Task: estimate the LDA result for marcasite-type FeSe2 (#58) (under uniaxial strain of +1.5% in the [001] direction) (remark: doubtful).
Answer: lowest optical phonon at the zone centre (negative if imaginary) 155.6 cm⁻¹

Task: estimate the PBEsol result for Cs4P2S5 (#8).
Answer: mean distance from the P site to its 3 nearest neighbours 2.130 Å

Q: What does PBE+D3(BJ) give for TiMo3Se4Te4 (P3m1) (+1% biaxial strain in the (0001) plane)?
A: The density of states within about 0.4 eV of the Fermi level is 0.325 states/eV per atom, the energy relative to the unstrained cell is 1.957 meV/atom and the mean in-plane stress, positive in tension is 1.532 GPa.

Task: estimate the PBEsol result for a 2D sheet of PbSe.
Answer: lattice constant a 4.328 Å, mean distance to the nearest neighbour 2.793 Å, height between the outermost atoms 2.842 Å, shortest distance from Pb to its first shell of neighbours 2.793 Å and longest distance from Pb to its first shell of neighbours 3.060 Å

Task: estimate the PET-OMat-S (machine-learned potential) result for Cr4HfVC4 (C2/m).
Answer: formation energy -0.24 eV per atom

Task: estimate the PBE result for Mo6WC7 (#8) (biaxially strained by -2% in the (100) plane).
Answer: volume 10.1 Å³ per atom

Task: estimate the PBEsol result for a 2D sheet of C (strained +2.4% along both in-plane axes).
Answer: lowest optical phonon at the zone centre (negative if imaginary) 875.4 cm⁻¹

Task: estimate the PET-MAD-S 1.6 (machine-learned potential) result for ordered In0.25Ga0.25Al0.5Sb (#1) (ordering with P1 symmetry, 58% of pairs unlike).
Answer: volume 30.6 Å³ per atom